compound & symmetry & system & theory & remark & ΔE$_{seg}$ (site adjacent to the fault plane, nearest position, negative = segregation favored) [eV] \\
\hline
ruthenium & P6$_{3}$/mmc & Ru-site Pt at the energy barrier top for 1/3[$\bar{1}$2$\bar{1}$0] shear on (10$\bar{1}$0) & RPBE on r²SCAN geometries & not checked against measurements; the reference site may not be converged & -0.226 \\
silicon carbide & F$\bar{4}$3m & arsenic on a carbon site at an antiphase domain boundary lying on (110), after a lateral shift from the ideal structure, charge state +1 & PBEsol on r²SCAN geometries & not checked against measurements; the reference site may not be converged & -1.328 \\